Calculated properties

MnAuHg (P4/nmm)
functional: r2SCAN
net magnetization: 1.50 μB/atom